First-principles data

CH3 adsorbed on the clean Rh(111) surface, coverage 1.01 per nm², intact / RPBE / closest bonding distance of adsorbate C to surface Rh: 2.28 Å